DFT results

PBEsol on r2SCAN+rVV10 geometries predicts that (0001)-oriented wurtzite Al<sub>0.67</sub>Sc<sub>0.33</sub>N between short-circuited titanium-terminated TiN(111) electrodes (8 cation planes thick, ordered alloy with zigzag chains of the rarer cation, rock-salt TiN strained to fit the film, abrupt single-domain model, polarized from bottom to top, with one added N atom in the top electrode, one per 55 Å², neutral cell) (remark: not checked against measurements; the electrode is strained by up to 5.6%) has a nitrogen insertion energy referenced to N<sub>2</sub> at 0 K, uncorrected of 5.09 eV. r2SCAN+rVV10 gives a wurtzite Al<sub>0.67</sub>Sc<sub>0.33</sub>N(0001) film sandwiched between two Pt(111) electrodes under short-circuit boundary conditions (8 cation planes thick, ordered alloy with zigzag chains of the rarer cation, fcc Pt strained to fit the film, abrupt single-domain model, polarized from bottom to top, with one added N atom in the bottom electrode, one per 55 Å², neutral cell) (remark: not checked against measurements) a nitrogen insertion energy referenced to N<sub>2</sub> at 0 K, uncorrected of 0.91 eV, an electrons transferred from defect to bottom-electrode atoms (Bader) of -0.72, a net electrons gained by the top electrode's host atoms from the defect (QTAIM) of 0.03, a Bader charge of the added N of -0.67 e and a depth of the added N past the electrode's first metal plane of 1.57 Å.